Computed values

Q: What does r2SCAN with HSE06 band edges give for a $\mathrm{Li_{Ca}}$ center in HfCa$_6$O$_8$ (#225) (remark: further charges may be stable)?
A: The zero-phonon line (ZPL) for electron capture at q = 0 is 4.70 eV, the lattice relaxation energy for electron capture by the 0 charge state is 1.19 eV, the average phonon energy for electron capture in charge state 0 is 50 meV, the lower bound on the HR factor for electron capture at charge 0 is 24.1, the classical barrier for nonradiative electron capture in the 0 charge state is 2.57 eV and the vertical emission energy for radiative electron capture by the 0 state is 3.50 eV.

Q: What does r2SCAN with HSE06 band edges give for Ir vacancy in IrSbS (Pbca) (in the growth that favours it most)?
A: The formation energy (charge 0, Fermi level at VBM) is 2.13 eV, the formation energy (charge -1, Fermi level at VBM) is 3.02 eV, the formation energy (charge -2, Fermi level at VBM) is 4.44 eV and the formation energy (charge -3, Fermi level at VBM) is 6.16 eV.

Q: What does r²SCAN give for Ga$_3$Fe$_5$(110) surface (#65) (top layer half a layer of FeGa, then FeGa and 2 Fe)?
A: The average surface stress (f$_{xx}$ + f$_{yy}$)/2 (positive in tension) is 2.8 N/m.

Q: What does r²SCAN give for a random alloy of Ti$_{0.5}$Lu$_{0.5}$B$_2$ (#191)?
A: The average Ti–B nearest-neighbor distance is 2.48 Å and the average Lu–B nearest-neighbor distance is 2.53 Å.

Q: What does r2SCAN with HSE06 band edges give for a $\mathrm{Eu_{Ca}}$ center in clinopyroxene ZnCaGe$_2$O$_6$?
A: The (+/0) level relative to the valence band maximum is 3.00 eV and the donor ionization energy (+/0) is 1.50 eV.

Q: What does r2SCAN with HSE06 band edges give for interstitial Sr in alpha-SrCN2 (Pnma) (in the growth that favours it most) (remark: further charges may be stable)?
A: The formation energy (charge +2, Fermi level at VBM) is -3.66 eV, the formation energy (charge +1, Fermi level at VBM) is -0.56 eV and the formation energy (charge 0, Fermi level at VBM) is 2.81 eV.

Q: What does r²SCAN give for the (301) surface of Co8Pd (I4/mmm) (ending in Co8Pd over Co8Pd)?
A: The E$_{surf}$ is 2.19 J/m².

Q: What does r2SCAN+rVV10 with HSE06 band edges give for a $\mathrm{H_{i}}$ center in α-Bi$_2$Se$_3$?
A: The (+/0) level relative to the valence band maximum is 0.82 eV and the donor ionization energy (+/0) is 0.00 eV.